compound, symmetry, functional, distance to the next valence band of its spin [eV]
LiV4O10, P1, r2SCAN+U, 1.52
T′-La4Ni3O8, -, r2SCAN+U, 0.26
CrNbO4, C2/m, r2SCAN+U, 0.03
CsLiReCl6, P312, r2SCAN+rVV10, 0.01